DFT results

monoclinic P21/c ZrO2 with 12.5% cation-site Fe doping and 3.12% of O sites vacant for charge compensation, fully relaxed, single Zr28Fe4O62 SQS / DFT-HSE06 (remark: not checked against measurements) / calculated band gap E_g (counting any defect levels) 3.86 eV
Ag_4 cluster supported on a MoS2 monolayer, adsorbed without reacting with the surface / HSE06+D3(BJ)//r2SCAN+rVV10 (remark: the same calculation in r2SCAN+rVV10 missed its lab check) / energy of the heaped or upright form less the flat-lying form -0.08 eV
amorphous Al2O3 on amorphous SiO2, O vacancy (charge 0; 1.2 Å into the amorphous Al2O3 from the interface; nearest its centre are Al at 1.6 Å, Al at 1.8 Å and Al at 2.1 Å) in a stack / PBEsol on HSE06 geometries (remark: atoms' shifts narrowly missed their lab check; one small model of the interface) / defect-induced initial-state O 1s CLS of a single atom at 2.6 Å from the centre of the defect -0.11 eV / initial-state ΔBE(O 1s) due to the defect (single atom, 3rd highest ΔBE of 3 site types 2.7 Å from defect center) -0.25 eV / defect-induced initial-state O 1s binding-energy shift for one atom 2.7 Å from the defect center (2nd highest value among 3 site types at that distance) -0.03 eV / initial-state O 1s core-electron binding energy shift (ΔCEBE) induced by the defect on one atom lying 2.7 Å from its centre, the highest in value of 3 classes at that radius 0.06 eV / defect-induced initial-state O 1s binding-energy shift for one atom 2.8 Å from the defect center (lower-valued of 2 site types at that distance) 0.00 eV / defect-induced initial-state O 1s binding-energy shift for one atom 2.8 Å from the defect center (higher-valued of 2 site types at that distance) 0.06 eV
α-Ga2O3 in R-3c, tin dopant on a gallium site, defects of charge +1 at 1×10²⁰ cm⁻³, no scattering by free electrons or holes, mean over crystal directions / r2SCAN + T-matrix and Boltzmann transport (remark: this method missed its lab check on dopants that give free carriers; the defect's scattering is probably a little low) / lattice thermal conductivity at 300 K with a boundary scattering length of 20 nm 5.78 W/m-K / lattice thermal conductivity at 300 K with a boundary scattering length of 100 nm 8.94 W/m-K / lattice thermal conductivity at 300 K with a boundary scattering length of 1000 nm 13.2 W/m-K